Task: estimate the DFT-r2SCAN result for an H atom (neighbours Zn at 1.55 Å (which has 2 O); nearest O at 2.74 and 2.77 Å) at an O vacancy holding one H (charge 0; as H on metal; the missing O was bonded to 1 In, 1 Ga and 1 Zn; nearest metals Zn at 2.1 Å, Ga at 2.2 Å, In at 2.3 Å, Zn at 2.8 Å and In at 3.0 Å) in a-InGaZnO<sub>4</sub> (low density, 5.24 g/cc) (remark: a learned potential made the glass; this form is never the stable one in HSE06).
Answer: s-orbital spin population in the atom's PAW sphere 0.016 electrons